| crystal | space group | system | method | remark | result |
|---|---|---|---|---|---|
| Mo | Im3̄m | Cu on Mo's site at the top of the slip by 1/2[11-1] on (112) | PBEsol on r²SCAN geometries | not checked against measurements | segregation energy at the site closest to the fault plane (negative = bound) -0.767 eV |
| amorphous In-Zn oxide (In:Zn = 1:2) | - | O atom (bonded to 4 Zn; 2.65 Å from the defect) at an O vacancy holding one H (charge -1; as H on metal; the missing O was bonded to 1 In and 3 Zn; nearest metals In at 1.9 Å, Zn at 1.9 Å, Zn at 2.3 Å, Zn at 2.4 Å and Zn at 3.6 Å) | r²SCAN | such values missed their lab check; a learned potential made the glass; it may ionize in a larger cell; metals trap two of the electrons, and in HSE06 such forms are almost never as stable as charge +1 | ¹⁷O QCC (C_Q) -2.42 MHz; η (EFG) 0.84 |
| gas-phase dissociative electron attachment e⁻ + Ga(MeCp)Me2 → Ga(MeCp)Me + CH3⁻ | - | - | r²SCAN-D4//ωB97X-D3(BJ) | not checked against measurements | minimum energy thermochemically required for the reaction at 0 K 3.04 eV |
| adsorbate-free Mo(110) against non-crystalline Si₃N₄ with 4.3 NH₂ and 4.3 NH per square nanometre | - | initial uptake of MoCl5 after the inhibitor pinacolborane (100 Pa; a full layer wherever it stays), under 10 Pa of precursor | transition-state theory on optB88-vdW//r²SCAN+rVV10 (no better than guessing on published processes) | r2SCAN+rVV10 missed its lab check on sticking probabilities; first steps on ideal surfaces, not a film's selectivity; one patch of a glass that a learned potential made; the limits are for a further step that takes 1 s or no time; the slab has a lower form; this approach missed its lab check on selectivity; uptake on Mo(110) is rough; uptake on Si3N4 is rough | lower limit of log_10[R_uptake(Mo(110))/R_uptake(Si₃N₄)] at 400 °C 0.2; lower limit of log_10[R_uptake(Mo(110))/R_uptake(Si₃N₄)] at 550 °C -2.2; upper limit of log10 of the uptake rate on Mo(110) over that on Si₃N₄ at 400 °C 4.3; upper limit of log10 of the uptake rate on Mo(110) over that on Si₃N₄ at 550 °C 0.8 |
| gas-phase dissociative electron attachment e⁻ + Ir(hfac)(CO) → Ir(CO)⁻ + hfac | - | hfac: hexafluoroacetylacetonato | ωB97M-V//ωB97X-D3(BJ) | not checked against measurements | minimum energy thermochemically required for the reaction at 0 K 2.78 eV |
| melt-quenched amorphous InGaZnO₄ (quench rate 270 K/ps) | - | Zn atom (bonded to 4 O at 1.91 to 2.14 Å), no defects, quench #2 | LAK on r²SCAN geometries | such values missed their lab check; a learned potential made the glass; the sign means little, as η is near 1 | C_Q(⁶⁷Zn) 26.3 MHz |
| OH-terminated amorphous HfO₂ (6.7 OH nm⁻²) | - | HfI4 adsorbed on a full inhibitor layer of butylphosphonic acid (bound by BuPO3H2 + OH* → PC4H10O3* + H2O; 3.3 per nm²), less one molecule per cell,, supercell area of 1.19 nm² | r²SCAN+rVV10 | one patch of a glass that a learned potential made | minimum Hf(molecule)–O(inhibitor) distance 1.96 Å; elevation of the precursor's Hf above the highest non-hydrogen atom of the undisturbed layer -1.5 Å; net charge of the adsorbed molecule by Bader charge analysis 0.01 e |
| adsorption structure of AlCl₃ on bare, non-hydroxylated β-Si₃N₄(0001) | - | molecular adsorbate, areal density 0.67 nm⁻² | RPBE-D3//r²SCAN+rVV10 | not checked against measurements; counts from the monomer, though the vapour can be largely dimers; the surface is metastable, as it has a lower form; at best metastable, as a reacted form is lower in r2SCAN+rVV10 | adsorption energy (negative if bound) -3.63 eV |
| gaseous YCl3(PH3) | - | name: trichloro(phosphine)yttrium | binary-encounter-Bethe (BEB) theory on Hartree-Fock orbitals with an ωB97M-V threshold | not checked against measurements; Hartree-Fock's electronic state may differ from DFT's | total ionization cross section at an incident electron energy of 12 eV 0.235 Å²; total ionization cross section at an incident electron energy of 15 eV 2.72 Å²; total ionization cross section at an incident electron energy of 20 eV 7.28 Å²; total ionization cross section at an incident electron energy of 30 eV 12.9 Å²; total ionization cross section at an incident electron energy of 50 eV 17.1 Å²; total ionization cross section at an incident electron energy of 70 eV 17.8 Å² |
| product complex of the gas-phase ligand exchange HfCl4 + Al(N(CH3)2)3 → Hf(N(CH3)2)Cl3 + Al(N(CH3)2)2Cl | - | spin multiplicity 1 | PBE0-D3(BJ)//ωB97X-D3(BJ) | not checked against measurements | relative enthalpy at 298 K (vs. separated reactants) -194.0 kJ/mol |
| amorphous indium-zinc oxide (2:1 In:Zn) | - | In atom (bonded to 5 O; to 6 O without the defect; 3.96 Å from the defect) at interstitial H (charge -1; as a hydroxyl; nearest metals Zn at 2.5 Å, Zn at 2.6 Å, In at 2.6 Å, In at 2.6 Å and In at 2.8 Å) | LAK on r²SCAN geometries | such values missed their lab check, which had only other elements; a learned potential made the glass; it may ionize in a larger cell; metals trap two of the electrons, and in HSE06 such forms are almost never as stable as charge +1; includes a lasting rearrangement of the glass | indium-115 quadrupolar coupling C_Q 67 MHz |
| BCl₂* → BCl* + Cl* on W(110) | - | - | harmonic transition-state theory on RPBE//rev-vdW-DF2 | - | log10 k_fwd (s⁻¹) at 200 °C 12.5; log10 k_fwd (s⁻¹) at 300 °C 12.6; log10 k_fwd (s⁻¹) at 400 °C 12.7; log10 of the backward rate constant in site⁻¹ s⁻¹ at 300 °C and unit coverages 0.7 |
| amorphous InGaZnO_x (In/Ga/Zn molar ratio 2/3/1) | - | O atom (bonded to 2 In and 1 Zn; 3.75 Å from the defect) at interstitial H (charge -1; as a hydroxyl; nearest metals Ga at 2.5 Å, In at 2.5 Å, Ga at 2.6 Å, Ga at 3.0 Å and Ga at 3.0 Å) | HSE06 on r²SCAN geometries | such values missed their lab check; a learned potential made the glass; it may ionize in a larger cell; metals trap two of the electrons, and in HSE06 such forms are almost never as stable as charge +1 | ¹⁷O QCC (C_Q) 3.50 MHz |
| diamond cubic Si | Fd3̄m | F–Au defect pair (Fᵢ–Au_{Si}), net charge 0, S = 1 spin state, roughly Cs-symmetric | HSE | the ground state is unsure | sum of Au atomic spin populations 0.27 electrons; sum of F atomic spin populations 0.03 electrons; sum of Si atomic spin populations 1.71 electrons |
| gaseous BCl2(NSi2H6) | - | name: dichloro(disilylamino)borane | ωB97M-V//ωB97X-D3(BJ) | the ion is at best metastable | B 2p character of the added electron's orbital in the geometry-optimised anion 44 %; Cl 3p character of the added electron's orbital in the geometry-optimised anion 18 %; B 2s character of the added electron's orbital in the geometry-optimised anion 12 %; Si 3p character of the added electron's orbital in the geometry-optimised anion 7 %; excess-electron orbital weight outside the occupied free-atom shells (relaxed anion) 11 %; root-mean-square radius of the excess electron's orbital at the optimized anion geometry 1.9 Å |
| the reaction CH2NH* → CHNH* + H* on Ru(10-11) | - | - | harmonic transition-state theory on rev-vdW-DF2 | this method missed its lab check on barriers | log10 k_fwd (s⁻¹) at 200 °C 12.6; log10 k_fwd (s⁻¹) at 300 °C 12.7; log10 k_fwd (s⁻¹) at 400 °C 12.8; log10 of the backward rate constant in site⁻¹ s⁻¹ at 300 °C and unit coverages 7.3; log10 of the reaction probability per incident gas molecule at 300 °C 0.0 |
| initially bare TiN(100), after adsorbing 1.4 Br per nm² | - | reaction HBr(g) → Br(surface) + 1/2 H2(g), 0.71 nm² cell | r²SCAN+rVV10 | not checked against measurements | average ΔE of reaction over the coverage range from zero to the present coverage -2.02 eV |
| monoclinic ZrO2 | P21/c | Pt on Zr's site, charge 0, atom: Pt with 6 O at 1.98 to 2.14 Å, part of the defect | r²SCAN ΔSCF | such values missed their lab check, which had only other elements | Pt 4f core-level shift with respect to Pt_Zr in the -2 charge state 2.88 eV; initial-state term of ΔE_B(Pt 4f) (reference: Pt on the Zr site, defect charge -2) 3.14 eV; Pt 4f XPS shift due to final-state effects (referenced to platinum substituting for zirconium in the -2 charge state) -0.26 eV |
| Cu | Fm3̄m | Nb on Cu's site at the 1/2⟨110⟩ edge dislocation, 1/2⟨110⟩(111) slip system, dislocation line along ⟨112⟩, one defect every 8.7 Å along the dislocation | GGA-PBEsol | - | d_NN(Nb) at the dislocation core 2.53 Å; Löwdin atomic charge of Nb at the dislocation core -0.47 e; separation between the most favourable binding site and the centre of the dislocation core 4.3 Å; ΔV/V (Voronoi) of its most favorable site in the clean core 5.9 % |
| a (001) superlattice of anatase TiO2 and GeO2 | - | 1 and 1 cation planes in turn, stress-free, space group I-4m2 | GGA-PBEsol | not checked against measurements | wavenumber of the lowest-lying optic mode at the Brillouin-zone centre (12-atom cell, no LO–TO splitting) 127 cm-1; highest long-wavelength optical phonon frequency (12-atom cell, no longitudinal-transverse splitting) 808 cm-1 |
| S migration toward the Al-terminated (100) face of RuAl from below | - | S areal density 1.4 nm⁻², from the energetically preferred site 2.15–4.3 Å below the surface to that in the top 2.15 Å | r²SCAN+rVV10 + harmonic transition-state theory on rescaled rev-vdW-DF2 geometries and vibrations | not checked against measurements; the saddle leads to a state with a displaced host atom | decadic logarithm of the 200 °C rate coefficient in s⁻¹ 3.2; decadic logarithm of the 300 °C rate coefficient in s⁻¹ 5.0; decadic logarithm of the 400 °C rate coefficient in s⁻¹ 6.2 |
| the reaction AlH(CH3)2I* → AlH(CH3)I* + CH3* on Al-terminated θ-CuAl2(001) | - | - | rev-vdW-DF2 | this method missed its lab check | energy barrier for the surface reaction from the adsorbed initial state 0.61 eV |
| 2H-AlN | - | As atom occupying an Al lattice site (As_{Al}), neutral defects, 1 × 10²⁰ cm⁻³, directionally averaged | HSE06 (partly with r²SCAN force constants) + T-matrix and Boltzmann transport | the same calculation in r2SCAN missed its lab check | phonon thermal conductivity k_ph at 300 K for a Casimir length of 20 nm 27.2 W/mK; phonon thermal conductivity k_ph at 300 K for a Casimir length of 100 nm 52.4 W/mK; phonon thermal conductivity k_ph at 300 K for a Casimir length of 1000 nm 76.8 W/mK |
| gaseous CF3OH | - | name: trifluoromethanol | ωB97M-V//ωB97X-D3(BJ) | - | C 2p character of the excess-electron orbital in the fragmented anion 31 %; O 2p character of the excess-electron orbital in the fragmented anion 25 %; C 2s character of the excess-electron orbital in the fragmented anion 19 %; F 2p character of the excess-electron orbital in the fragmented anion 16 %; contribution from outside the free atoms' occupied shells to the added electron's orbital in the fragmented anion 9 %; spatial extent (rms radius) of the excess-electron orbital in the fragmented anion 1.4 Å |